First-principles data

| formula | space group | system | theory | E_form [eV/atom] | lab value |
|---|---|---|---|---|---|
| BaSi0.375Ge0.625O3 | P212121 | random alloy | DFT-r2SCAN | -2.76 | - |
| Sb₂Te₅ | C2/m, #12 | - | r2SCAN+rVV10 | 0.02 | - |
| HfₓW₁₋ₓSe₂ (x = 0.857) | P3̄m1, #164 | random alloy | r2SCAN+rVV10 | -1.35 | - |
| Zr2Co0.5Ir0.5 | I4/mcm | random alloy | DFT-r2SCAN | -0.45 | - |
| chalcopyrite CuGaSe2 | I-42d | - | DFT-r2SCAN | -0.57 | formation enthalpy -316.6 kJ/mol, or -0.8203 eV/atom |
| NbₓMn₁₋ₓRh (x = 0.5) | P4/mmm, #123 | random alloy | DFT-r2SCAN | -0.45 | - |
| GaₓB₁₋ₓN (x = 0.969) | F4̄3m, #216 | random alloy | DFT-r2SCAN | -0.64 | - |
| O₈SrV₄ | C2/m, #12 | - | DFT-r2SCAN | -2.74 | - |
| BiInS₂Se | P2₁/m, #11 | - | r2SCAN+rVV10 | -0.50 | - |
| Ti₅Se₃Te | I4/m, #87 | random alloy | DFT-r2SCAN | -1.06 | - |
| WS1.487O0.513 | R3m | random alloy | r2SCAN+rVV10 | -1.17 | - |
| BaNbₓSn₁₋ₓO₃ (x = 0.75) | Pm3̄m, #221 | random alloy | DFT-r2SCAN | -2.93 | - |
| La3Ir0.5Ta0.5O7 | Cmcm | random alloy | DFT-r2SCAN | -3.25 | - |
| GaSb₁₋ₓPₓ (x = 0.511) | F4̄3m, #216 | random alloy | r2SCAN+rVV10 | -0.31 | - |
| ZnO₁₋ₓTeₓ (x = 0.021) | P6₃mc, #186 | random alloy | DFT-r2SCAN | -1.59 | - |
| TiV15O24 | P1 | - | DFT-r2SCAN | -2.70 | - |